| Formula | Symmetry | System | Method | Remark | Result |
|---|---|---|---|---|---|
| Ir$_2$Rh intermetallic | P4/mmm | - | MACE-MPA-0 (machine-learned potential) | - | volume per atom 14.3 Å3/atom |
| pentacopper silicide (Cu$_5$Si) | P$\bar{6}$2m | (10$\bar{1}$0) facet, 15.2 Å film | HSE06 | - | work function φ 4.22 eV |
| Pt$_9$ZnSn$_2$ intermetallic | P4/mmm | Bi substituting for Sn, 1 in 8 | HSE06 | doubtful: it includes the strain energy of another functional's geometry | substitutional energy 1.24 eV |
| Fe12B5Si | Immm | neutral B-on-Fe antisite (3-fold site), 36-atom cell | HSE06 | - | density of states within about 0.4 eV of the Fermi energy 0.281 states/eV per atom; degree of spin polarisation around E$_F$ -27.84 %; total spin magnetic moment of the cell 60.33 μ_B; maximum site-projected spin moment 2.971 μ_B |